Calculated properties

Q: What does PBEsol give for substitutional Pt on the Ir site at the 1/2⟨110⟩ 60° dislocation in cubic iridium (Ir) [No. 225] (1/2⟨110⟩(111) slip system, dislocation line along ⟨110⟩, one defect every 8.1 Å along the dislocation)?
A: The d$_{NN}$(Pt) in the bulk is 2.73 Å and the q_Löwdin(Pt), bulk is 0.30 e.

Task: estimate the PBEsol result for platinum on the ruthenium site at the prism-plane a-type edge dislocation in hexagonal ruthenium metal (Ru) [No. 194] (Burgers vector b = 1/3⟨11-20⟩, dislocation line ∥ [0001], glide plane (1$\bar{1}$00), defect spacing along the line 8.5 Å).
Answer: d$_{NN}$(Pt) at the dislocation core 2.62 Å, Löwdin Q(Pt), core site 0.24 e, distance of the lowest-energy site from the dislocation core centre 1.6 Å and ΔV/V (Voronoi) of its most favorable site in the clean core 21.2 %